{"formula": "interstitial C at the asymmetric 35.4° grain boundary (1 -4 1)/(-11 -4 5) (Σ27) in fcc Rh", "case": "site ranked 92 of 129 from the most stable by a learned potential, 1.09 solute atoms per nm²", "xc": "r²SCAN", "remark": "not checked against measurements", "segregation energy vs. lowest-energy bulk site in Rh (E_seg < 0: bound) [eV]": 0.19}